Calculated properties

| formula | space group | system | functional | remark | substitution energy [eV] |
|---|---|---|---|---|---|
| Zr3Ta4C7 | C2/m | Sc-on-Zr substitution (site 1 of 2), on 1 of 9 sublattice sites | optB88-vdW | doubtful: it includes the strain energy of another functional's geometry | -0.1 |
| SrPdSn3 | I4mm | Ba-on-Sr substitution, on 1 of 5 sublattice sites | PET-OMat-S (machine-learned potential) | - | -0.3 |
| Rh2Al5 | P63/mmc | Mg substituting for Al (next to 8 Al and 4 Rh), 1 in 20 | HSE | - | 0.6 |
| Pd9NiSn2 | P4/mmm | Al-on-Sn substitution, on 1 of 4 sublattice sites | r²SCAN | doubtful: it includes the strain energy of another functional's geometry | -0.7 |
| tialite (aluminum titanate) | - | Zr-on-Ti substitution, on 1 of 6 sublattice sites | PET-OMat-S+D3(BJ) (machine-learned potential) | - | -0.6 |
| Rb3LuF6 | C2/m | O-on-F substitution (3-fold site), on 1 of 18 sublattice sites | GGA-PBEsol | - | 4.2 |
| Zr2TiGeO8 | P2 | Sb-on-Ge substitution, on 1 of 4 sublattice sites | GGA-PBEsol | doubtful: two programs disagree under PBEsol | 1.6 |
| HfSi2C3 | P3m1 | B-on-Si substitution (site 3 of 4), on 1 of 16 sublattice sites | HSE | doubtful: it includes the strain energy of another functional's geometry | 3.8 |
| α-germanium selenide | Pnma | Mn-on-Ge substitution, on 1 of 16 sublattice sites | SOGGA11 | doubtful: it includes the strain energy of another functional's geometry | -0.9 |
| Heusler MnCo2Ge | - | Li-on-Co substitution, on 1 of 16 sublattice sites | r²SCAN | - | 0.7 |
| KInO2 | R-3m | Zn-on-In substitution, on 1 of 7 sublattice sites | GGA-PBEsol | - | 2.6 |
| B8 barium oxide | - | Ti-on-Ba substitution, on 1 of 18 sublattice sites | PET-MAD-S 1.6 (machine-learned potential) | - | 1.4 |
| zinc oxide | P3m1 | Al-on-Zn substitution (site 6 of 6), on 1 of 18 sublattice sites | r2SCAN+SOC | - | -2.7 |
| copper(I) nitride | Pm-3m | Ag-on-Cu substitution, on 1 of 24 sublattice sites | GGA-PBEsol | - | 0.8 |
| IrGe4 | P3121 | Ca-on-Ir substitution, on 1 of 6 sublattice sites | r²SCAN | - | 2.3 |
| NaAuPbTe2 | P-1 | Sc-on-Pb substitution, on 1 of 6 sublattice sites | HSE | doubtful: it includes the strain energy of another functional's geometry | -1.1 |